First-principles data

With MACE-MPA-0 (machine-learned potential), we obtain for tetragonal Mg$_3$Y$_4$Al (P4/mmm, #123) an atomic volume of 26.5 A^3/atom.
With rSCAN, we obtain for cubic FeGaGe (F-43m, #216) (remark: doubtful: a missing or small moment may come from starting with too little spin, or none) an atomic volume of 14.7 A^3/atom.
With HISS+SOC, we obtain for tetragonal SrFe$_2$PAs (I4mm, #107) an atomic volume of 16.8 A^3/atom.
With rev-vdW-DF2, we obtain for rhombohedral PtAl$_4$ (R-3m, #166) an atomic volume of 16.1 A^3/atom.